We ran ωB97M-V//r²SCAN+rVV10 on the reaction N-H* + SiMe3(NMe2) → N-SiMe3* + HNMe2 (first ligand exchange) on α-cristobalite SiO₂(101) slab bearing 4.9 NH₂ groups per square nanometer of surface (1.63 nm² cell) (remark: r2SCAN+rVV10 missed its lab check on barriers; the surface is metastable, as it has a lower form) and found that its activation barrier relative to the adsorbed state is 1.35 eV, its ΔETS with reactants at infinite separation as reference is 0.69 eV, its barrier for the back reaction of the adsorbed products is 1.58 eV and its effective energy barrier including the desorption step (largest climb from any state to any later state) is 1.35 eV. We ran rev-vdW-DF2//r²SCAN+rVV10 on the etch step H2O2(g) → H2O (near the surface, with no covalent bond to it) + O (on its neighbour Si and the site's own Si), with the surface's Si-Si (the named bond) parted (the first reaction of H2O2 near the Si-Si back bond of (*Si)2SiF2; once the site has reacted with 1 HF) on Si(100)-(2×1), with one H on each dimer atom (1.18 nm² cell) (remark: r2SCAN+rVV10 missed its lab check on barriers; another bond may react more easily) and found that its activation barrier relative to the adsorbed state is 0.37 eV, its saddle-point energy relative to the separated reactants is 0.09 eV, its reverse barrier is 5.31 eV and its maximum energy climb along the reaction path, from any state to a later one is 0.37 eV.